Simulation summary

At the r²SCAN level, Ti4MoC5 (R-3m) shows a percentage of the positive CTE contribution offset by negative-Grüneisen modes at 300 K (r2SCAN) of 0.00 % and a fully quasi-harmonic mean linear thermal expansivity at T = 300 K computed with r2SCAN of 6.8 10⁻⁶/K.
At the r²SCAN level, Y3InN (Pm-3m, #221) shows a percentage of the positive CTE contribution offset by negative-Grüneisen modes at 300 K (r2SCAN) of 0.00 % and a fully quasi-harmonic mean linear thermal expansivity at T = 300 K computed with r2SCAN of 9.3 10⁻⁶/K.
At the r²SCAN level, Mn2VO5 (C2/c, #15) shows a percentage of the positive CTE contribution offset by negative-Grüneisen modes at 300 K (r2SCAN) of 10 % and a fully quasi-harmonic mean linear thermal expansivity at T = 300 K computed with r2SCAN of 6.5 10⁻⁶/K.
At the r²SCAN level, Ta5Ga2C3 (R-3m, #166) shows a percentage of the positive CTE contribution offset by negative-Grüneisen modes at 300 K (r2SCAN) of 0.00 % and a fully quasi-harmonic mean linear thermal expansivity at T = 300 K computed with r2SCAN of 7.1 10⁻⁶/K.
According to r²SCAN, Gd3Pd4 (R-3, #148) has a percentage of the positive CTE contribution offset by negative-Grüneisen modes at 300 K (r2SCAN) of 1 % and a fully quasi-harmonic mean linear thermal expansivity at T = 300 K computed with r2SCAN of 13.3 10⁻⁶/K.